DFT results

Formula, Symmetry, Method, DOS within ~0.2 eV of E_F [states/eV per atom]
cubic zirconium tungsten nitride (Zr3WN4), Pm-3m, r²SCAN, 0.468